## cyclo[C(CH₂CH₃)CH₂CH₂CH₂CH] adsorbed on the Ni-terminated (100) surface of δ-Ni₂Si (lattice axes b < a < c)
RPBE//rev-vdW-DF2 results
remark: the same calculation in rev-vdW-DF2 missed its lab check
binding energy to the surface (negative if bound): -0.18 eV
formation energy w.r.t. CH₄(g) + H₂(g): 6.61 eV

## the gas-phase abstraction TiF4 + H → TiF3 + HF
CCSD(T)//ωB97X-D3(BJ) results
remark: the same calculation in ωB97M-V missed its lab check on transition metals' reaction enthalpies
ΔH_rxn at 298 K: -21.5 kJ mol⁻¹

## a-HfO₂ with an OH site density of 6.7 sites/nm², inhibitor layer of tris(dimethylamino)(methyl)silane (bound by SiMe(NMe2)3 + H* → SiC5H15N2* + C2H7N), supercell area of 1.19 nm²
rev-vdW-DF2//r2SCAN+rVV10 results
remark: r2SCAN+rVV10 missed its lab check on layers' densities and losses; one patch of a glass that a learned potential made; this layer may not form
coverage at saturation, defined by site exhaustion or by further molecules gaining over 0.5 eV less than the first: 1.7 molecules per nm²

## gas-phase dissociation Cu(acac)(CO) → Cu(acac) + CO, acac: acetylacetonato
r2SCAN-D4//ωB97X-D3(BJ) results
remark: not checked against measurements
bond cleavage energy at 0 K: 2.07 eV

## Ir(acac)(CO) adsorbed on Ir(211), acac: acetylacetonate
rev-vdW-DF2 results
shortest Ir(adsorbate)–Ir(surface) bond length: 2.61 Å
nearest-neighbour C_ads–Ir_surf distance: 2.15 Å
nearest-neighbour O_ads–Ir_surf distance: 2.00 Å
max. C-C bond length (adsorbate): 1.51 Å
longest carbon-oxygen bond length in the adsorbate: 1.37 Å
d(Ir–O) in the adsorbate: 2.19 Å

## a-InGaZnO₄ at a low density of 4.75 g/cm³, O atom (bonded to 2 In and 1 Zn; 3.26 Å from the defect) at interstitial H (charge -1; as H on metal; nearest metals Zn at 1.6 Å, In at 2.5 Å, Zn at 2.7 Å, Zn at 3.0 Å and In at 3.1 Å)
DFT (r2SCAN) results
remark: not checked against measurements; a learned potential made the glass; usually not the lowest form at this charge; includes a lasting rearrangement of the glass; without the cell's charged background, about 0.2 eV higher per unit of positive charge; with the core hole its sign may differ
initial-state contribution to the O 1s binding energy shift from the average over O atoms in the defect-free film: 0.11 eV
initial-state contribution to the O 1s binding energy shift, referenced to the same atom with no defect present: 0.03 eV

## aqueous-phase hydrolysis of the Si-C linkage by H₃O⁺ in the Si(NH₂)₃-CH₂SiH₃ cluster representing SiCN, 3 additional explicit water molecules, 1 M etchant, associative mechanism
PBE0-D3(BJ)/SMD//B3LYP-D4 results
remark: this method missed its lab check
ΔG of the product complex vs. separated reactants (25 °C): -159.6 kJ mol⁻¹

## Co/Si-terminated CoSi₂(110) with adsorbed Co(CH₂CHCH₂)(CO)
rev-vdW-DF2 results
Bader charge on the adsorbate (net): -0.83 e
ΔWF on adsorption, 1.21 nm² per adsorbate: -0.32 eV
maximum harmonic vibrational wavenumber of the adsorbate: 3095 cm^-1

## gas-phase reaction ZnHEt → ZnH2 + C2H4
transition-state theory on r2SCAN-D4//PBE0-D3(BJ) results
remark: not checked against measurements
base-10 logarithm of the high-pressure limiting rate constant (in s⁻¹) at 200 °C: -5.9
base-10 logarithm of the high-pressure limiting rate constant (in s⁻¹) at 300 °C: -2.6
base-10 logarithm of the high-pressure limiting rate constant (in s⁻¹) at 400 °C: -0.3

## t-phase Hf₀.₅Zr₀.₅O₂ (P42/nmc) with 12.5% Gd (cation-site basis) and 3.12% compensating O vacancies (O-site basis), stress-free, Hf₁₄Zr₁₄Gd₄O₆₂ SQS supercell, one configuration
HSE06 on r2SCAN+rVV10 geometries results
remark: not checked against measurements; the tetragonal cell is distorted, and is tetragonal only on average; nearer to cubic than to tetragonal; 4f levels left out
calculated band-gap energy (counting any defect levels): 5.59 eV

## amorphous InGaZnO_x (In/Ga/Zn molar ratio 2/1/2), O atom (bonded to 1 In, 2 Ga and 1 Zn; 3.74 Å from the defect) at an O vacancy (charge +2; the missing O was bonded to 2 In, 1 Ga and 1 Zn; nearest metals Ga at 2.1 Å, Zn at 2.4 Å, In at 2.4 Å, In at 2.6 Å and Ga at 3.2 Å)
DFT (r2SCAN) results
remark: such values missed their lab check; a learned potential made the glass
nuclear quadrupole coupling constant C_Q of ¹⁷O: -2.52 MHz
EFG tensor asymmetry: 0.73

## MgO (Fm3̄m, no. 225), Mg vacancy, charge +1, spin 3/2, about C2v symmetry, nucleus: O with 6 Mg at 2.07 to 2.14 Å, 2.94 Å from the atom with the most spin, mean of 8 alike
r2SCAN on HSE06 geometries results
remark: HSE06, which gave the structure, may spread the hole too far; in a test radical the isotropic part was over 25% off the all-electron value
¹⁷O isotropic hyperfine coupling constant: -1.27 MHz
oxygen-17 anisotropic hyperfine constant b, defined by A∥ = a + 2b: -1.99 MHz